* a single Nb adatom on Fe(100): RPBE (remark: functionals disagree on its spin) nearest Fe neighbor distance at the minimum-energy binding site 2.45 Å, Δz from the clean surface's topmost atom, at the most stable binding site 1.43 Å, q$_{Bader}$ at the most stable adsorption site 0.35 e, magnitude of the adatom's Hirshfeld magnetic moment (spin only) at the lowest-energy site 1.49 μB